Calculated properties

We ran Boltzmann transport at a constant relaxation time (r2SCAN's bands fitted to HSE06's, with spin-orbit coupling) on Cu4ZrSe4 in P-43m (temperature: 300, bands: hse06, doping: 19) and found that its Seebeck coefficient at 300 K and a hole concentration of 10¹⁹ cm⁻³ in the constant relaxation time approximation is 543 uV/K, its conductivity effective mass m*c for 10¹⁹ cm⁻³ p-type doping at 300 K is 1.43 m₀, its hole Fermi-surface complexity factor (carrier density 10¹⁹ cm⁻³, T = 300 K) is 10.4, its p-type power factor maximised over carrier concentration at 300 K for a 10 fs scattering time is 47.6 μW/(cm K²), its p-type PF_max (best axis, 300 K, τ = 10 fs) is 47.6 μW/(cm K²) and its best-to-worst-axis S²σ ratio at 300 K, at the hole concentration that maximizes the best-axis S²σ is 1.0.
When Ag3CuSi2Te6 in P1 (temperature: 300, bands: hse06, doping: 19) is calculated with Boltzmann transport at a constant relaxation time (r2SCAN's bands fitted to HSE06's, with spin-orbit coupling), the Seebeck coefficient at 300 K and a hole concentration of 10¹⁹ cm⁻³ in the constant relaxation time approximation is 202 uV/K, the conductivity effective mass m*c for 10¹⁹ cm⁻³ p-type doping at 300 K is 0.37 m₀, the hole Fermi-surface complexity factor (carrier density 10¹⁹ cm⁻³, T = 300 K) is 1.4, the p-type power factor maximised over carrier concentration at 300 K for a 10 fs scattering time is 4.3 μW/(cm K²), the p-type PF_max (best axis, 300 K, τ = 10 fs) is 6.3 μW/(cm K²) and the best-to-worst-axis S²σ ratio at 300 K, at the hole concentration that maximizes the best-axis S²σ is 3.1.
When β-GeTe (temperature: 300, bands: hse06, doping: 19) is calculated with Boltzmann transport at a constant relaxation time (r2SCAN's bands fitted to HSE06's, with spin-orbit coupling), the Seebeck coefficient at 300 K and a hole concentration of 10¹⁹ cm⁻³ in the constant relaxation time approximation is 177 uV/K, the conductivity effective mass m*c for 10¹⁹ cm⁻³ p-type doping at 300 K is 0.05 m₀, the hole Fermi-surface complexity factor (carrier density 10¹⁹ cm⁻³, T = 300 K) is 19.0, the p-type power factor maximised over carrier concentration at 300 K for a 10 fs scattering time is 53.7 μW/(cm K²), the p-type PF_max (best axis, 300 K, τ = 10 fs) is 53.7 μW/(cm K²) and the best-to-worst-axis S²σ ratio at 300 K, at the hole concentration that maximizes the best-axis S²σ is 1.0.
When Mg2Ni3O8 in P63mc (temperature: 300, bands: hse06, doping: 19) is calculated with Boltzmann transport at a constant relaxation time (r2SCAN's bands fitted to HSE06's, with spin-orbit coupling), the Seebeck coefficient at 300 K and a hole concentration of 10¹⁹ cm⁻³ in the constant relaxation time approximation is 503 uV/K, the conductivity effective mass m*c for 10¹⁹ cm⁻³ p-type doping at 300 K is 3.76 m₀, the hole Fermi-surface complexity factor (carrier density 10¹⁹ cm⁻³, T = 300 K) is 1.5, the p-type power factor maximised over carrier concentration at 300 K for a 10 fs scattering time is 10.8 μW/(cm K²), the p-type PF_max (best axis, 300 K, τ = 10 fs) is 12.9 μW/(cm K²) and the best-to-worst-axis S²σ ratio at 300 K, at the hole concentration that maximizes the best-axis S²σ is 2.0.
When B2O3 in Pbcn (temperature: 300, bands: hse06, doping: 19) is calculated with Boltzmann transport at a constant relaxation time (r2SCAN's bands fitted to HSE06's, with spin-orbit coupling), the Seebeck coefficient at 300 K and a hole concentration of 10¹⁹ cm⁻³ in the constant relaxation time approximation is 611 uV/K, the conductivity effective mass m*c for 10¹⁹ cm⁻³ p-type doping at 300 K is 3.02 m₀, the hole Fermi-surface complexity factor (carrier density 10¹⁹ cm⁻³, T = 300 K) is 7.5, the p-type power factor maximised over carrier concentration at 300 K for a 10 fs scattering time is 43.9 μW/(cm K²), the p-type PF_max (best axis, 300 K, τ = 10 fs) is 79.0 μW/(cm K²) and the best-to-worst-axis S²σ ratio at 300 K, at the hole concentration that maximizes the best-axis S²σ is 4.4.
We ran Boltzmann transport at a constant relaxation time (r2SCAN's bands fitted to HSE06's, with spin-orbit coupling) on CuCdAuSiTe4 in I-4 (temperature: 300, bands: hse06, doping: 19) and found that its Seebeck coefficient at 300 K and a hole concentration of 10¹⁹ cm⁻³ in the constant relaxation time approximation is 210 uV/K, its conductivity effective mass m*c for 10¹⁹ cm⁻³ p-type doping at 300 K is 0.40 m₀, its hole Fermi-surface complexity factor (carrier density 10¹⁹ cm⁻³, T = 300 K) is 1.3, its p-type power factor maximised over carrier concentration at 300 K for a 10 fs scattering time is 4.9 μW/(cm K²), its p-type PF_max (best axis, 300 K, τ = 10 fs) is 5.0 μW/(cm K²) and its best-to-worst-axis S²σ ratio at 300 K, at the hole concentration that maximizes the best-axis S²σ is 1.1.
We ran Boltzmann transport at a constant relaxation time (r2SCAN's bands fitted to HSE06's, with spin-orbit coupling) on LaCo4Sn3Sb9 in R3 (temperature: 300, bands: hse06, doping: 19) and found that its Seebeck coefficient at 300 K and a hole concentration of 10¹⁹ cm⁻³ in the constant relaxation time approximation is 85 uV/K, its conductivity effective mass m*c for 10¹⁹ cm⁻³ p-type doping at 300 K is 0.14 m₀, its hole Fermi-surface complexity factor (carrier density 10¹⁹ cm⁻³, T = 300 K) is 1.0, its p-type power factor maximised over carrier concentration at 300 K for a 10 fs scattering time is 12.9 μW/(cm K²), its p-type PF_max (best axis, 300 K, τ = 10 fs) is 18.8 μW/(cm K²) and its best-to-worst-axis S²σ ratio at 300 K, at the hole concentration that maximizes the best-axis S²σ is 1.5.
We ran Boltzmann transport at a constant relaxation time (r2SCAN's bands fitted to HSE06's, with spin-orbit coupling) on InGa12AlN14 in Pmm2 (temperature: 300, bands: hse06, doping: 19) and found that its Seebeck coefficient at 300 K and a hole concentration of 10¹⁹ cm⁻³ in the constant relaxation time approximation is 263 uV/K, its conductivity effective mass m*c for 10¹⁹ cm⁻³ p-type doping at 300 K is 0.79 m₀, its hole Fermi-surface complexity factor (carrier density 10¹⁹ cm⁻³, T = 300 K) is 0.9, its p-type power factor maximised over carrier concentration at 300 K for a 10 fs scattering time is 3.0 μW/(cm K²), its p-type PF_max (best axis, 300 K, τ = 10 fs) is 7.4 μW/(cm K²) and its best-to-worst-axis S²σ ratio at 300 K, at the hole concentration that maximizes the best-axis S²σ is 646.2.